DFT results

| Compound | System | Method | Remark | Result |
|---|---|---|---|---|
| a-InGaZnO$_4$ (6.9 OH/nm²) | band of the bend of OH bonded to Ga and In (the highest in wavenumber of 4 such; one mode per cell) at the reacting site before the step O-H* + MoO2Cl2 → O-MoO2Cl* + HCl, 1.2 nm² cell | DFT (PBEsol) | not checked against measurements; one small patch, and a learned potential made the glass | IR intensity per cell from the dynamic dipole normal to the surface 5.7 km/mol |
| zinc-blende BP | platinum at an interstitial site | r2SCAN with HSE06 band edges | a lower state may be missing; a further charge may be stable; a charge may not be stable | q$_{max}$ (stable charge states) 2 e |